r2SCAN+D4 predicts that Ti2PTe2 (P-3m1) has a volume per atom of 22.4 Å³/atom.

r2SCAN meta-GGA gives BaAg2S2 (P-3m1) a net magnetization of 0.00 μ_B/atom.

r2SCAN meta-GGA gives the Sr-Au compound Sr3Au (R-3) a ρ of 4.11 g/cm3, an energy relative to competing phases of 16 meV/atom, an energy of cohesion of 2.64 eV atom⁻¹ and a total density of states (TDOS) at EF of 0.66 per eV per atom.

r2SCAN meta-GGA predicts that the Gd-Au-Sn compound GdAu4Sn (F-43m) has a formation energy from the elements of -0.39 eV atom⁻¹.

r2SCAN meta-GGA predicts that the potassium lead oxide K4PbO3 (Cc) (without spin polarization) has a formation energy from the elements of -1.33 eV atom⁻¹.

r2SCAN meta-GGA gives the Mn-Au compound MnAu3 (Pmmn) a ρ of 15.81 g/cm3, an energy relative to competing phases of 10 meV/atom, an energy of cohesion of 3.60 eV atom⁻¹ and a total density of states (TDOS) at EF of 0.36 per eV per atom.

DFT (PBE) gives Li3FeS4 (I-42m) a net magnetization of 0.12 μ_B/atom.

the RPA on formation and cohesion (on PBEsol's orbitals) predicts that chalcopyrite-type BeSiP2 has a RPA formation energy of -0.48 eV atom⁻¹ and an E_coh (RPA) of 4.04 eV atom⁻¹.